Computed values

CaYAuAg [F$\bar{4}$3m] by DFT-PBEsol => E$_{f}$ -0.57 eV per atom
InGa$_{3}$AsPSb$_{2}$ [I2$_{1}$2$_{1}$2$_{1}$] by vdW-DF3-opt2 (remark: doubtful: it includes the strain energy of another functional's geometry) => E$_{f}$ -0.17 eV per atom
RbSr2BiO5 [Immm] by DFT-r2SCAN => E$_{f}$ -2.11 eV per atom
Cd$_{3}$SnPb$_{2}$As$_{3}$Sb$_{3}$ [Cm] by DFT (LDA) => E$_{f}$ 0.08 eV per atom
Li$_{3}$Ca$_{3}$Zn$_{5}$Sn [Imm2] by PET-MAD-S 1.6 (machine-learned potential) => E$_{f}$ -0.21 eV per atom
Sn$_{2}$Bi$_{3}$InSe$_{8}$ [C2/m] by DFT-PBEsol => E$_{f}$ -0.41 eV per atom
Co$_{2}$Al$_{5}$ [P6$_{3}$/mmc] by SevenNet-0 (machine-learned potential) => E$_{f}$ -0.48 eV per atom; vs experiment: formation enthalpy -0.435 eV/atom (ε)
CdZn$_{2}$HgSTe$_{3}$ [Amm2] by DFT-r2SCAN => E$_{f}$ -0.50 eV per atom